[DFT-PBEsol] Y2AsSb [R-3m], Hf substituting for Y, 1 in 14: substitution energy = 1.3 eV
[r2SCAN+D4] Hg3Se2Te [Pmm2], Al substituting for Hg (site 4 of 4), 1 in 12 (remark: doubtful): substitution energy = -1.1 eV
[DFT-PBEsol] Rh1 Sc3 [Pnma], Ti_Sc center (12-fold site), on 1 of 24 sublattice sites: substitution energy = 0.5 eV
[MACE-MPA-0 (machine-learned potential)] La1 Mg2 Zn3 [P6/mmm], Hg_Zn center, on 1 of 18 sublattice sites: substitution energy = -0.1 eV
[MACE-MPA-0 (machine-learned potential)] Mo1 S2 Se2 W1 [Pmn2_1], substitutional vanadium on the W site, on 1 of 4 sublattice sites (remark: doubtful: it includes the strain energy of another functional's geometry): substitution energy = -0.1 eV
[rMS-RPBEl] La2Sn2O7 [Fd-3m], Hf substituting for Sn, 1 in 8 (remark: doubtful: it includes the strain energy of another functional's geometry): substitution energy = -5.5 eV
[vdW-DF-C09] RuAl6 [Cmcm], Sb substituting for Al (site 3 of 3), 1 in 24 (remark: doubtful: it includes the strain energy of another functional's geometry): substitution energy = 1.5 eV
[DFT-HSE06] Al4 Ir1 Ni2 Ru1 [R-3m], Pt_Ir center, on 1 of 4 sublattice sites: substitution energy = 0.0 eV
[DFT-HSE06] 2H-WTe2 [P63/mmc], Ca substituting for W, 1 in 8 (remark: doubtful: it includes the strain energy of another functional's geometry): substitution energy = 0.9 eV
[BEEF-vdW] Ba3Ga2Si4 [C2/m], Cu substituting for Ga, 1 in 6 (remark: doubtful: it includes the strain energy of another functional's geometry): substitution energy = -0.2 eV
[DFT (LDA)] Cr3 Cu2 S8 Sb1 [R-3m], Ag_Cu center, on 1 of 4 sublattice sites (remark: doubtful: it includes the strain energy of another functional's geometry): substitution energy = 0.6 eV
[r2SCAN+D3(BJ)-ATM] Ca4 F2 O3 [C2/m], N_O center (6-fold site), on 1 of 9 sublattice sites: substitution energy = 5.6 eV